| Crystal | System | Theory | Remark | Result |
|---|---|---|---|---|
| amorphous indium zinc oxide with an atomic In:Zn ratio of 1:3 | O atom (of a hydroxyl; neighbours Zn at 1.94 Å (which has 4 O), In at 2.06 Å (6 O); H at 0.999 Å; 1.0 Å from the defect) at interstitial H (charge +1; as a hydroxyl; nearest metals Zn at 2.3 Å, Zn at 2.5 Å, In at 2.6 Å, In at 2.9 Å and Zn at 2.9 Å), 1 eV line broadening, absolute energy scale set by the measured peak of ZnO | r2SCAN with a full core hole | not checked against measurements; a learned potential made the glass; includes a lasting rearrangement of the glass | peak cross-section of the O K-edge absorption (the only peak) 1.26 Mb |
| melt-quenched amorphous InGaZnO₄ (quench rate 270 K/ps) | O atom (neighbours Ga at 1.93 Å (which has 5 O), Zn at 2.03 Å (5 O), In at 2.12 Å (6 O), In at 2.28 Å (6 O)), quenched structure 5 without defects, reorganized into a lower-energy form, spectrum broadened by 1 eV, energy scale aligned using the measured ZnO peak | r2SCAN with a full core hole | not checked against measurements; a learned potential made the glass | peak cross-section of the O K-edge absorption (1st of 2 peaks) 1.39 Mb; peak cross-section of the O K-edge absorption (2nd of 2 peaks) 0.75 Mb |
| amorphous mixed oxide of indium, gallium and zinc in the atomic proportions 3:2:1 | O atom (neighbours In at 2.06 Å (which has 6 O), In at 2.12 Å (5 O), In at 2.13 Å (6 O), In at 2.18 Å (6 O)), undefected host, quenched structure no. 1, broadening width 1 eV, energies corrected to reproduce the experimental peak in ZnO | LAK with a full core hole on r2SCAN geometries | not checked against measurements; a learned potential made the glass | peak cross-section of the O K-edge absorption (1st of 2 peaks) 1.05 Mb; peak cross-section of the O K-edge absorption (2nd of 2 peaks) 0.85 Mb |
| amorphous In-Zn oxide (In:Zn = 1:5) | O atom (neighbours Zn at 1.84 Å (which has 4 O), Zn at 1.96 Å (4 O), Zn at 2.00 Å (5 O), In at 2.54 Å (5 O)), defect-free, quenched sample 2, 1 eV broadening, energy scale calibrated to ZnO's measured peak | LAK with a full core hole on r2SCAN geometries | not checked against measurements; a learned potential made the glass | peak cross-section of the O K-edge absorption (1st of 4 peaks) 0.71 Mb; peak cross-section of the O K-edge absorption (2nd of 4 peaks) 0.95 Mb; peak cross-section of the O K-edge absorption (3rd of 4 peaks) 0.49 Mb; peak cross-section of the O K-edge absorption (4th of 4 peaks) 0.38 Mb |
| amorphous mixed oxide of indium, gallium and zinc in the atomic proportions 2:1:1 | O atom (neighbours Ga at 1.89 Å (which has 3 O), Zn at 1.98 Å (4 O), In at 2.09 Å (5 O); 2.6 Å from the defect) at an O vacancy (charge 0; the missing O was bonded to 2 In and 1 Ga; nearest metals Ga at 1.6 Å, In at 1.7 Å, In at 2.2 Å, Zn at 3.8 Å and In at 3.9 Å), 1 eV line broadening, absolute energy scale set by the measured peak of ZnO | r2SCAN with a full core hole | not checked against measurements; a learned potential made the glass | peak cross-section of the O K-edge absorption (1st of 4 peaks) 0.67 Mb; peak cross-section of the O K-edge absorption (2nd of 4 peaks) 0.83 Mb; peak cross-section of the O K-edge absorption (3rd of 4 peaks) 0.93 Mb; peak cross-section of the O K-edge absorption (4th of 4 peaks) 0.46 Mb |
| amorphous In-Ga oxide (In:Ga = 1:5) | O atom (neighbours Ga at 1.84 Å (which has 4 O), Ga at 1.98 Å (3 O), In at 2.22 Å (6 O); 3.14 Å from the defect) at an O vacancy (charge 0; the missing O was bonded to 1 In and 2 Ga; nearest metals In at 1.8 Å, Ga at 1.8 Å, Ga at 3.0 Å, Ga at 3.1 Å and Ga at 3.5 Å), 1 eV broadening, energy scale calibrated to ZnO's measured peak | LAK with a full core hole on r2SCAN geometries | not checked against measurements; a learned potential made the glass | peak cross-section of the O K-edge absorption (1st of 3 peaks) 1.09 Mb; peak cross-section of the O K-edge absorption (2nd of 3 peaks) 0.72 Mb; peak cross-section of the O K-edge absorption (3rd of 3 peaks) 0.44 Mb |
| amorphous mixed oxide of indium, gallium and zinc in the atomic proportions 3:1:2 | O atom (neighbours Ga at 1.83 Å (which has 4 O), Zn at 1.97 Å (4 O), In at 2.05 Å (5 O), Zn at 2.42 Å (6 O)), undefected host, quenched structure no. 6, broadening width 1 eV, energies corrected to reproduce the experimental peak in ZnO | r2SCAN with half a core hole | not checked against measurements; a learned potential made the glass | peak cross-section of the O K-edge absorption (1st of 2 peaks) 1.22 Mb; peak cross-section of the O K-edge absorption (2nd of 2 peaks) 0.83 Mb |
| amorphous mixed oxide of indium, gallium and zinc in the atomic proportions 1:1:2 | O atom (neighbours Ga at 1.91 Å (which has 4 O), Ga at 1.98 Å (4 O), In at 2.19 Å (5 O), In at 2.26 Å (6 O); 2.0 Å from the defect) at an O vacancy (charge +2; the missing O was bonded to 1 In and 2 Ga; nearest metals Ga at 1.8 Å, In at 2.4 Å, Ga at 2.7 Å, Ga at 3.2 Å and In at 3.6 Å), 1 eV line broadening, absolute energy scale set by the measured peak of ZnO | r2SCAN with a full core hole | not checked against measurements; a learned potential made the glass | peak cross-section of the O K-edge absorption (1st of 2 peaks) 1.61 Mb; peak cross-section of the O K-edge absorption (2nd of 2 peaks) 0.76 Mb |
| amorphous In-Zn oxide (In:Zn = 2:1) | O atom (neighbours Zn at 1.86 Å (which has 4 O), In at 2.09 Å (5 O), In at 2.09 Å (6 O)), defect-free, quenched sample 6, 1 eV broadening, energy scale calibrated to ZnO's measured peak | r2SCAN with a full core hole | not checked against measurements; a learned potential made the glass | peak cross-section of the O K-edge absorption (1st of 4 peaks) 0.93 Mb; peak cross-section of the O K-edge absorption (2nd of 4 peaks) 0.54 Mb; peak cross-section of the O K-edge absorption (3rd of 4 peaks) 0.60 Mb; peak cross-section of the O K-edge absorption (4th of 4 peaks) 0.41 Mb |
| amorphous indium gallium oxide with an atomic In:Ga ratio of 1:2 | O atom (neighbours Ga at 1.86 Å (which has 4 O), In at 2.02 Å (4 O), In at 2.34 Å (5 O); 1.7 Å from the defect) at an O vacancy (charge +2; the missing O was bonded to 2 In and 1 Ga; nearest metals In at 1.6 Å, Ga at 2.6 Å, In at 2.6 Å, Ga at 3.1 Å and Ga at 3.6 Å), 1 eV line broadening, absolute energy scale set by the measured peak of ZnO | r2SCAN with a full core hole | not checked against measurements; a learned potential made the glass; includes a lasting rearrangement of the glass | peak cross-section of the O K-edge absorption (1st of 2 peaks) 1.02 Mb; peak cross-section of the O K-edge absorption (2nd of 2 peaks) 0.65 Mb |
| amorphous mixed oxide of indium, gallium and zinc in the atomic proportions 1:4:1 | O atom (neighbours Ga at 1.86 Å (which has 5 O), Ga at 1.88 Å (5 O), Ga at 1.91 Å (5 O)), undefected host, quenched structure no. 7, broadening width 1 eV, energies corrected to reproduce the experimental peak in ZnO | r2SCAN with a full core hole | not checked against measurements; a learned potential made the glass | peak cross-section of the O K-edge absorption (1st of 2 peaks) 1.16 Mb; peak cross-section of the O K-edge absorption (2nd of 2 peaks) 0.49 Mb |
| amorphous mixed oxide of indium, gallium and zinc in the atomic proportions 5:1:3 | mean spectrum of 8 random O atoms, undefected host, quenched structure no. 5, broadening width 1 eV, energies corrected to reproduce the experimental peak in ZnO | r2SCAN with half a core hole | not checked against measurements; a learned potential made the glass | peak cross-section of the O K-edge absorption (the only peak) 0.95 Mb |
| amorphous In-Ga oxide (In:Ga = 1:1) | O atom (neighbours Ga at 2.09 Å (which has 5 O), In at 2.13 Å (5 O), In at 2.25 Å (5 O), In at 2.51 Å (6 O)), defect-free, quenched sample 8, 1 eV broadening, energy scale calibrated to ZnO's measured peak | r2SCAN with a full core hole | not checked against measurements; a learned potential made the glass | peak cross-section of the O K-edge absorption (1st of 3 peaks) 1.00 Mb; peak cross-section of the O K-edge absorption (2nd of 3 peaks) 0.84 Mb; peak cross-section of the O K-edge absorption (3rd of 3 peaks) 0.64 Mb |
| amorphous indium gallium oxide with an atomic In:Ga ratio of 2:1 | O atom (neighbours Ga at 1.93 Å (which has 4 O), In at 2.10 Å (6 O), In at 2.17 Å (6 O), In at 2.34 Å (7 O)), undefected host, quenched structure no. 4, broadening width 1 eV, energies corrected to reproduce the experimental peak in ZnO | r2SCAN with half a core hole | not checked against measurements; a learned potential made the glass | peak cross-section of the O K-edge absorption (1st of 2 peaks) 1.27 Mb; peak cross-section of the O K-edge absorption (2nd of 2 peaks) 1.31 Mb |
| amorphous-phase In₂O₃ | O atom (neighbours In at 2.06 Å (which has 5 O), In at 2.12 Å (6 O), In at 2.15 Å (6 O); 3.86 Å from the defect) at an O vacancy (charge +2; the missing O was bonded to 4 In; nearest metals In at 2.1 Å, In at 2.1 Å, In at 2.6 Å, In at 3.0 Å and In at 3.5 Å), 1 eV line broadening, absolute energy scale set by the measured peak of ZnO | LAK with a full core hole on r2SCAN geometries | not checked against measurements; a learned potential made the glass | peak cross-section of the O K-edge absorption (1st of 3 peaks) 0.96 Mb; peak cross-section of the O K-edge absorption (2nd of 3 peaks) 0.69 Mb; peak cross-section of the O K-edge absorption (3rd of 3 peaks) 0.74 Mb |
| amorphous gallium zinc oxide with an atomic Ga:Zn ratio of 2:1 | O atom (neighbours Ga at 1.89 Å (which has 5 O), Ga at 1.90 Å (4 O), Zn at 2.02 Å (4 O), Zn at 2.09 Å (4 O); 3.89 Å from the defect) at an O vacancy (charge +2; the missing O was bonded to 2 Ga and 2 Zn; nearest metals Ga at 2.1 Å, Ga at 2.3 Å, Zn at 2.4 Å, Zn at 2.7 Å and Ga at 3.6 Å), 1 eV line broadening, absolute energy scale set by the measured peak of ZnO | LAK with a full core hole on r2SCAN geometries | not checked against measurements; a learned potential made the glass | peak cross-section of the O K-edge absorption (1st of 3 peaks) 0.89 Mb; peak cross-section of the O K-edge absorption (2nd of 3 peaks) 1.07 Mb; peak cross-section of the O K-edge absorption (3rd of 3 peaks) 1.01 Mb |
| amorphous mixed oxide of indium, gallium and zinc in the atomic proportions 1:3:6 | O atom (neighbours Zn at 1.94 Å (which has 3 O), Ga at 1.94 Å (4 O), Ga at 1.97 Å (4 O), Zn at 2.37 Å (4 O); 2.0 Å from the defect) at an O vacancy (charge +2; the missing O was bonded to 2 Ga and 1 Zn; nearest metals Ga at 1.6 Å, Ga at 2.0 Å, Zn at 2.4 Å, Ga at 3.3 Å and Zn at 3.3 Å), 1 eV line broadening, absolute energy scale set by the measured peak of ZnO | r2SCAN with half a core hole | not checked against measurements; a learned potential made the glass; includes a lasting rearrangement of the glass | peak cross-section of the O K-edge absorption (1st of 2 peaks) 1.09 Mb; peak cross-section of the O K-edge absorption (2nd of 2 peaks) 1.18 Mb |
| amorphous indium zinc oxide with an atomic In:Zn ratio of 1:2 | O atom (neighbours Zn at 1.97 Å (which has 4 O), Zn at 1.99 Å (4 O), In at 2.11 Å (5 O), In at 2.23 Å (6 O)), undefected host, quenched structure no. 6, broadening width 1 eV, energies corrected to reproduce the experimental peak in ZnO | r2SCAN with half a core hole | not checked against measurements; a learned potential made the glass | peak cross-section of the O K-edge absorption (1st of 4 peaks) 1.04 Mb; peak cross-section of the O K-edge absorption (2nd of 4 peaks) 0.92 Mb; peak cross-section of the O K-edge absorption (3rd of 4 peaks) 0.86 Mb; peak cross-section of the O K-edge absorption (4th of 4 peaks) 0.54 Mb |
| amorphous Ga-Zn oxide (Ga:Zn = 5:1) | O atom (neighbours Ga at 1.82 Å (which has 4 O), Ga at 1.90 Å (4 O), Zn at 2.03 Å (4 O)), defect-free, quenched sample 4, 1 eV broadening, energy scale calibrated to ZnO's measured peak | r2SCAN with a full core hole | not checked against measurements; a learned potential made the glass | peak cross-section of the O K-edge absorption (1st of 4 peaks) 1.12 Mb; peak cross-section of the O K-edge absorption (2nd of 4 peaks) 1.05 Mb; peak cross-section of the O K-edge absorption (3rd of 4 peaks) 0.81 Mb; peak cross-section of the O K-edge absorption (4th of 4 peaks) 0.42 Mb |
| amorphous mixed oxide of indium, gallium and zinc in the atomic proportions 1:1:4 | O atom (neighbours Zn at 2.00 Å (which has 4 O), Zn at 2.00 Å (5 O), In at 2.08 Å (5 O), Ga at 2.15 Å (5 O)), undefected host, quenched structure no. 6, broadening width 1 eV, energies corrected to reproduce the experimental peak in ZnO | r2SCAN with half a core hole | not checked against measurements; a learned potential made the glass | peak cross-section of the O K-edge absorption (1st of 3 peaks) 1.03 Mb; peak cross-section of the O K-edge absorption (2nd of 3 peaks) 0.76 Mb; peak cross-section of the O K-edge absorption (3rd of 3 peaks) 0.53 Mb |
| amorphous gallium zinc oxide with an atomic Ga:Zn ratio of 1:5 | O atom (of a hydroxyl; neighbours Zn at 1.92 Å (which has 4 O), Zn at 2.07 Å (4 O), Zn at 2.09 Å (4 O); H at 0.997 Å; 1.0 Å from the defect) at interstitial H (charge +1; as a hydroxyl; nearest metals Zn at 2.3 Å, Zn at 2.4 Å, Zn at 2.5 Å, Zn at 2.7 Å and Zn at 3.0 Å), 1 eV line broadening, absolute energy scale set by the measured peak of ZnO | r2SCAN with a full core hole | not checked against measurements; a learned potential made the glass | peak cross-section of the O K-edge absorption (1st of 2 peaks) 1.49 Mb; peak cross-section of the O K-edge absorption (2nd of 2 peaks) 0.44 Mb |
| amorphous mixed oxide of indium, gallium and zinc in the atomic proportions 3:1:1 | O atom (neighbours Ga at 1.82 Å (which has 4 O), In at 2.09 Å (6 O), In at 2.09 Å (5 O)), undefected host, quenched structure no. 7, broadening width 1 eV, energies corrected to reproduce the experimental peak in ZnO | r2SCAN with a full core hole | not checked against measurements; a learned potential made the glass | peak cross-section of the O K-edge absorption (1st of 2 peaks) 1.08 Mb; peak cross-section of the O K-edge absorption (2nd of 2 peaks) 0.91 Mb |
| amorphous mixed oxide of indium, gallium and zinc in the atomic proportions 4:1:1 | O atom (neighbours Ga at 1.80 Å (which has 4 O), Ga at 1.91 Å (5 O), In at 2.08 Å (5 O)), undefected host, quenched structure no. 6, broadening width 1 eV, energies corrected to reproduce the experimental peak in ZnO | r2SCAN with a full core hole | not checked against measurements; a learned potential made the glass | peak cross-section of the O K-edge absorption (1st of 3 peaks) 1.11 Mb; peak cross-section of the O K-edge absorption (2nd of 3 peaks) 0.72 Mb; peak cross-section of the O K-edge absorption (3rd of 3 peaks) 0.74 Mb |